HSE06-D3(BJ)//r²SCAN+rVV10 predicts that the ligand transfer F* + Si(CH3)3(NMe2) → NMe2* + SiF(CH3)3, which hands NMe2 to a top Hf atom (originally bonded to 5 F and 1 O) on amorphous HfO2 with 6.7 F/nm² (periodic surface cell, 1.19 nm² in area) (remark: not checked against measurements; one patch of a glass that a learned potential made; the product has a lower form; the surface is metastable, as it has a lower form) has a reaction energy (from the separated reactants to the separated products) of -0.03 eV and a desorption energy of the gaseous product of 0.48 eV.

PBEsol Born charges predicts that the cell's unreacted Si-H bonds (7, held in place) around the step SiH2Cl2(g) → SiH2Cl* + Cl* (at two bonded surface atoms (bare Ge and bare Ge)) on Si(110) surface with all other sites capped by H (computational cell 1.3 nm² in area) (remark: not checked against measurements; the product may have lower forms; rough, from few k-points) has a summed infrared intensity of their stretches (after the step, field normal to the surface) of 37 km/mol.